Within hybrid DFT (HSE06), CsBaAu3Sb2 (R-3m) is found to have a theoretical least direct gap of 0.31 eV.